| formula | space group | system | theory | remark | result |
|---|---|---|---|---|---|
| bixbyite In2O3 | Ia-3 | Te on O's site, net spin 0 μB at charge +6 and 1 μB at charge +5, in a metastable form at charge +6 | DD-r2SCAN | it has rearranged away from the named sites; a lower state was found; one charge is never the lowest (negative U); an unsure charge correction; one vibration describes it poorly; from an extrapolated curve; such barriers missed their lab check, and real ones can be far lower | classical capture barrier from the configuration-coordinate curves (electron capture at charge +6) 0.04 eV; Marcus capture barrier (electron capture at charge +6) 0.00 eV |
| surface reaction CH$_{2}$CN_ads → CHCN_ads + H_ads on CoSi$_{2}$(110), Co/Si termination | - | - | rev-vdW-DF2 | - | C-H distance in the transition state (breaking bond) 1.75 Å; magnitude of the transition state's imaginary frequency (rigid slab) 735 cm-1; net Bader charge on the adsorbate in the transition state -2.11 e; zero-point correction to the forward barrier -0.16 eV |
| otherwise clean Ge(001)-2×1, strained by −1.5% in its plane | - | reaction SiH3* → SiH2* + H* (decomposition of an adsorbed fragment; the group's H moves to a surface Ge atom that is two bonds from its site, and its Si atom bonds to a surface Ge atom that is two bonds from its site) at the two atoms of one dimer (Ge-SiH3 and Ge-H), 2.48 nm² cell | RPBE//r2SCAN+rVV10 | not checked against measurements; a state with two lone dangling bonds may have a lower, spin-polarized form | reaction energy 0.54 eV |
| amorphous 2:1:2 indium-gallium-zinc oxide | - | O atom (neighbours Ga at 1.84 Å (which has 4 O), Ga at 1.85 Å (4 O), Zn at 1.98 Å (4 O)), non-defective cell, melt-quench realization 7, spectrum broadened by 1 eV, photon energies calibrated using the experimental ZnO peak | r2SCAN with a full core hole | not checked against measurements; a learned potential made the glass | peak cross-section of the O K-edge absorption (the only peak) 1.45 Mb |
| dehydrated amorphous SiO$_{2}$ with strained, exposed Si sites and 1.4 free OH/nm² | - | surface Si atom (bonded to 4 O, and to N of the adsorbate; 1.0 Å below the adsorbate-free surface's top heavy atom) beside intact adsorbed ZrCp(NMe2)3, areal coverage of 0.69 per square nanometer | r2SCAN+rVV10 | one small patch, and a learned potential made the glass; the surface is metastable, as it has a lower form; partly dissociated, with a bond stretched by over 18%; at best metastable, as a reacted form is lower | shortest bond length Si-O 1.67 Å; longest bond length Si-O 1.77 Å; bond length Si-N (to the adsorbate) 1.87 Å |
| ZrB2 | P6/mmm | Pt migration by the vacancy mechanism, on Zr's site, paired with a vacancy of Zr | RPBE on r2SCAN geometries | not checked against measurements; an upper bound; activation energies built on it missed their lab check | migration barrier (within the (001) plane) 4.39 eV; top of the highest hop in which the guest moves (above the lowest guest-vacancy pair) 1.11 eV |
| monoclinic zirconium dioxide | P2$_{1}$/c | pair made of Sr incorporated on the Zr sublattice and an O monovacancy, charge +1, spin 1/2, on the O site with 3 Zr at a mean 2.09 Å, about C1 symmetry, nucleus: O with 3 Zr at 2.17 to 2.34 Å and 1 O at 2.24 Å, with the most spin | HSE06 hybrid DFT | this charge is never the stable one | net p spin on the atom (in its PAW sphere) 0.610 electrons |
| galena (PbS) | Fm-3m | Sb on Pb's site, in the growth that favours it most, with chemical potentials relative to the elements of 0 eV for Sb and -0.76 eV for Pb | r2SCAN+rVV10 with HSE06 band edges | not checked against measurements | formation energy with Fermi level at valence band top (charge +1) -0.06 eV; formation energy with Fermi level in mid gap 0.35 eV |
| a free-standing (100) film of 6 cation layers cut from polar orthorhombic (Pca21) Hf0.5Zr0.5O2 | - | polar axis c, Hf and Zr in alternate planes, 1×2 cell, bare, doped with 2 Dy for Hf and 1 O vacancy per 51 Å² cell, dopants in the outermost cation layer at the face with the lower vacuum level before doping | r2SCAN+rVV10 | not checked against measurements; the doped film is only metastable | solution energy (taking up bixbyite Dy2O3 and giving off monoclinic HfO2) 0.130 eV per Dy; change on doping in the vacuum-level step (face with the higher vacuum level before doping minus face with the lower vacuum level before doping) 0.96 eV |
| scandium nitride | Fm$\bar{3}$m | under uniaxial tension along [110], all other stress components relaxed | RPBE | - | true tensile stress (at 1% tensile strain) 3.46 GPa; true tensile stress (at 2.5% tensile strain) 8.31 GPa; true tensile stress (at 5% tensile strain) 15.4 GPa |
| reaction 13 Al(CH3CH(CH2)CH3)3(g) + 3 [CuI]3(g) → Cu9Al4(s) + 9 Al(CH3CH(CH2)CH3)2I(g) + 21 CH3C(CH2)CH3(g) + 21/2 H2(g) | - | - | r2SCAN+rVV10//rev-vdW-DF2 | this method missed its lab check, putting depositions too far uphill | electronic reaction energy 3.24 eV; reaction free energy with each gas at 1 bar (200 °C) -16.90 eV; reaction free energy with each gas at 1 bar (300 °C) -20.49 eV; reaction free energy with each gas at 1 bar (400 °C) -24.10 eV |
| amorphous In-Ga-O with In:Ga = 2:1 | - | O atom (bonded to 3 In and 1 Ga; 3.72 Å from the defect) at an O vacancy holding one H (charge +1; as H on metal; the missing O was bonded to 4 In; nearest metals In at 2.2 Å, In at 2.2 Å, In at 2.4 Å, In at 2.6 Å and In at 3.6 Å) | r2SCAN meta-GGA | not checked against measurements; a learned potential made the glass; without the cell's charged background, about 0.2 eV higher per unit of positive charge; with the core hole its sign may differ | initial-state O 1s binding-energy shift (relative to its element's mean in the defect-free film) 0.41 eV; initial-state O 1s binding-energy shift (relative to the same atom without the defect) 0.02 eV |
| the reaction Sc(N(CH3)2)* + H* → Sc* + HN(CH3)2* on Sc/Si-terminated ScSi(010) (axes c < a < b) | - | - | rev-vdW-DF2 | the saddle is only one stage's, and another may be higher; DFT didn't follow the whole path | Sc-N distance in the transition state (breaking bond) 2.21 Å; N-H distance in the transition state (forming bond) 1.33 Å; magnitude of the transition state's imaginary frequency (rigid slab) 1161 cm-1; net Bader charge on the adsorbate in the transition state -0.05 e; zero-point correction to the forward barrier 0.00 eV |
| zinc oxide | - | Mo incorporated on the Zn sublattice, charge +2, spin 1, about C3v symmetry, nucleus: O with 1 Mo at 1.91 Å and 3 Zn at 2.05 to 2.13 Å, 1.91 Å from the atom with the most spin, mean of 3 alike | HSE06 hybrid DFT | - | isotropic ¹⁷O hyperfine coupling a 0.33 MHz; axial ¹⁷O hyperfine coupling b (A∥ = a + 2b) -5.45 MHz; quadrupole coupling eQVzz/h of ¹⁷O 2.64 MHz; field-gradient asymmetry η 0.06; net spin on the atom (in its Voronoi cell) 0.063 electrons; net p spin on the atom (in its PAW sphere) 0.019 electrons |
| (0001) surface of β-Si$_{3}$N$_{4}$ bearing 6.0 NH$_{2}$ and 6.0 NH per square nanometer | - | band of the twist of CH2 bonded to two C (mixed with the rock of CH3 bonded to C; bend of CH bonded to two C and Ru; one mode per cell) at the reacting site after the step N-H* + Ru(EtCp)(dmpd) → N-Ru(EtCp)* + Hdmpd (dmpd = 2,4-dimethylpentadienyl), slab model with a cell area of 1.5 nm² | rev-vdW-DF2 | such values missed their lab check in r2SCAN+rVV10; the product may have lower forms | harmonic wavenumber 1242 cm-1 |
| amorphous Ga-Zn-O with Ga:Zn = 5:1 | - | Ga atom (bonded to 5 O; 3.97 Å from the defect) at an O vacancy (charge +2; the missing O was bonded to 3 Ga; nearest metals Ga at 1.9 Å, Ga at 2.6 Å, Ga at 2.8 Å, Ga at 3.0 Å and Ga at 3.0 Å) | r2SCAN meta-GGA | not checked against measurements; a learned potential made the glass; includes a lasting rearrangement of the glass; without the cell's charged background, about 0.2 eV higher per unit of positive charge; with the core hole its sign may differ | initial-state Ga 1s binding-energy shift (relative to its element's mean in the defect-free film) 0.02 eV; initial-state Ga 1s binding-energy shift (relative to the same atom without the defect) 0.10 eV |
| MoO2(acac)2 adsorbed on Mo(321) precovered with 7.8 O per nm² | - | 1.67 nm² cell, acac: acetylacetonate | rev-vdW-DF2 | - | shortest bond from adsorbate O to surface Mo 2.01 Å; longest C-C bond length within the adsorbate 1.50 Å; longest Mo-O bond length within the adsorbate 2.09 Å; longest C-O bond length within the adsorbate 1.30 Å |
| uncoated θ-TaN(0001) whose outermost layer is Ta | - | ordered monolayer of the phosphonic acid C6H7O3P (R-PO(OH)2 → RPO3H* + ½ H2, R = phenyl) | r2SCAN+rVV10 on rev-vdW-DF2 geometries | not checked against measurements; the uncoated surface has a lower, rebuilt form; a small difference, which magnifies errors; at one density or more, a packing with broken molecules is lower, so the layer may not last; at one density or more, not every molecule is bonded to the surface; at one density or more, a ring has leant over, and binds through its carbons; at one density or more, a proton has passed between the heads, so the equation gives their average form | reaction energy per added molecule (on going from 3.84 to 4.48 per nm², negative if favourable) -2.2 eV |
| diamond (carbon) | - | vacancy-mediated Bi diffusion on the C sublattice, path: the lowest for long-range travel, charge -1 | r2SCAN meta-GGA | depends on the cell's size; this method missed its lab check | migration volume (positive if pressure raises the barrier) 6.1 Å³; slope of the migration barrier with tensile biaxial strain in the (001) plane (minimum over orientations) -520 meV/%; slope of the migration barrier with tensile biaxial strain in the (001) plane (maximum over orientations) 114 meV/%; slope of the migration barrier with tensile strain under uniaxial stress along [110] (minimum over orientations) -256 meV/%; slope of the migration barrier with tensile strain under uniaxial stress along [110] (maximum over orientations) 367 meV/% |
| unsupported slab model of β-Ga$_{2}$O$_{3}$(100) built from 6 cation layers of the C2/m crystal | - | indexed on a 12.2 × 3.0 × 5.8 Å cell, 2×1 cell, bare, doped with 1 Mg for Ga and 1 interstitial H per 35 Å² cell, dopants in the second cation layer | r2SCAN on r2SCAN+rVV10 geometries | the same calculation in r2SCAN+rVV10 missed its lab check | segregation energy from the film's middle (negative if favorable) -0.025 eV per Mg |
| adsorbate-free Ta(110) | - | Cl atom (bonded to 3 Ta of the surface; one of 4 alike) of reacted MoCl5 (split into Mo (on Ta) and 5 × Cl (on Ta)), areal coverage of 0.81 per square nanometer | r2SCAN+rVV10 | other products may be lower | shortest bond length Cl-Ta (to the surface) 2.53 Å; longest bond length Cl-Ta (to the surface) 2.68 Å; height above the adsorbate-free surface's top heavy atom 2.0 Å |
| MgO(111) after surface hydroxylation, with 13.1 OH/nm² in bridging positions | - | Zr atom (bonded to 4 Cl, and to 3 O of the surface) of intact adsorbed ZrCl4, areal coverage of 1.09 per square nanometer | r2SCAN ΔSCF on r2SCAN+rVV10 geometries | not checked against measurements; less sure for a transition metal in a compound | core-level Zr 3d5/2 binding-energy shift (relative to Zr bonded to 4 Cl in gaseous ZrCl4) -4.34 eV; initial-state part of the Zr 3d5/2 shift (relative to Zr bonded to 4 Cl in gaseous ZrCl4) -3.26 eV; final-state (screening) part of the Zr 3d5/2 shift (relative to Zr bonded to 4 Cl in gaseous ZrCl4) -1.08 eV |
| antiparallel bilayer of H-WTe2 on SnS2 in AbC BaB stacking | - | atomic planes listed from the bottom, A/B/C for anions, layers strained to share one in-plane unit cell | optB86b-vdW | not checked against measurements; rough, as the gap is nearly or fully closed | electrostatic potential step (vacuum above minus below) 395.8 mV; interlayer shear mode of rigid layers 12.7 cm-1; interlayer breathing mode of rigid layers 26.3 cm-1 |
| corundum (aluminum oxide) | - | Rh incorporated on the Al sublattice, q = -1, S = 1/2, approximately C1 symmetry | DD-PBE0 on HSE06 geometries | - | net spin on all the Al atoms 0.00 electrons; net spin on all the O atoms 0.22 electrons; net spin on all the Rh atoms 0.78 electrons |
| a single Al adatom at a close-packed step of Ag(100) | - | - | transition-state theory on PBEsol with r2SCAN+rVV10's prefactor | the same calculation in r2SCAN+rVV10 missed its lab check on barriers | rate per path of descending the step by a hop (25 °C) 0.034 s⁻¹; rate per path of descending the step by a hop (100 °C) 25 s⁻¹; rate per path of descending the step by a hop (250 °C) 47000 s⁻¹; rate per path of descending the step by a hop (400 °C) 3.1e+06 s⁻¹ |
| amorphous Ga-Zn-O with Ga:Zn = 2:1 | - | Zn atom (neighbours O at 1.88, 1.93 and 1.94 Å; nearest metal Ga at 2.84 Å; 2.52 Å from the defect) at an O vacancy (charge +1; the missing O was bonded to 2 Ga and 1 Zn; nearest metals Ga at 1.9 Å, Zn at 2.5 Å, Zn at 2.9 Å, Ga at 3.2 Å and Ga at 3.5 Å) | LAK on r2SCAN geometries | a learned potential made the glass; this form is never the stable one in HSE06 | net s spin on the atom (in its PAW sphere) 0.004 electrons; net p spin on the atom (in its PAW sphere) 0.006 electrons; net d spin on the atom (in its PAW sphere) 0.011 electrons |
| amorphous indium germanium oxide (In:Ge = 5:1 in atomic ratio) with interstitial hydrogen | - | structure 2, 155 atoms per cell, E$_{F}$ = E$_{C}$, μ = ½E(H$_{2}$) | HSE06 hybrid DFT | a learned potential made the glass; not checked against measurements | formation energy at the most stable site (charge -1, counting only the hydride at -1) 1.17 eV |
| magnesium-doped HfO$_{2}$ in the polar Pca2_1 phase, Mg on 6.25% of cation sites with compensating V_O on 3.12% of O sites | - | film orientation (001), biaxial strain -2%, one Hf$_{30}$Mg$_{2}$O$_{62}$ SQS, switching path: uniform, via tetragonal | HSE06 on r2SCAN+rVV10 geometries | not checked against measurements; the tetragonal structure is distorted | switching barrier 42.8 meV per formula unit |
| wurtzite AlN | P63mc | Ti on Al's site next to Y on Al's site, charge -1, spin 1, about Cs symmetry, nucleus: Al with 4 N at 1.89 to 1.92 Å, 2.85 Å from the atom with the most spin | PBEsol on HSE06 geometries | the isotropic part lacks core polarization | isotropic ²⁷Al hyperfine coupling a 4.87 MHz; axial ²⁷Al hyperfine coupling b (A∥ = a + 2b) 0.56 MHz |
| the third intermediate in the aqueous cleavage of the Si-N bond of Si(OH)3-NHSiH3 (a cluster model of silicon nitride) by F⁻ | - | 2 further explicit waters, etchant at 1 mol/L, associative path; at this point: adduct | ωB97M-V/SMD//B3LYP-D4 | - | Si-N Wiberg bond order (bond to the leaving group) 0.32; intrinsic atomic orbital charge on the central Si 1.86 e; intrinsic atomic orbital charge on the leaving N -0.94 e; Si-F Wiberg bond order (new bond) 0.49 |
| reaction Si2Cl6* → SiCl2SiCl3* + Cl* on Si-terminated IrSi(011) (axes b < a < c) precovered with 2.5 CH2CHCH2 per nm² | - | periodic surface cell of 1.57 square nanometres | rev-vdW-DF2 | the barrier may be too high, as the path starts above the reactants' lowest state | Si-Cl distance in the transition state (breaking bond) 2.13 Å; magnitude of the transition state's imaginary frequency (rigid slab) 98 cm-1; net Bader charge on the adsorbate in the transition state -0.30 e; zero-point correction to the forward barrier -0.03 eV |
| zinc-blende GaP | F-43m | As on Ga's site, charge -1, spin 1/2, about C3v symmetry, nucleus: Ga with 4 P at 2.35 to 2.36 Å, 6.97 Å from the atom with the most spin, mean of 3 alike | DD-PBE0 on HSE06 geometries | a mean over unlike nuclei or directions | net spin on the atom (in its Voronoi cell) 0.006 electrons |